Calculated properties

When Cr2K2NpS6 (space group C2/m) is calculated with HSE06, the theoretical lowest direct bandgap is 2.46 eV.